First-principles data

We ran r²SCAN+rVV10 on B5AsN4 (P21) and found that its formation energy is -1.09 eV atom⁻¹.
We ran r2SCAN meta-GGA on magnesium nickel oxide (MgNi3O6) (Cmmm, #65) and found that its formation energy is -1.39 eV atom⁻¹.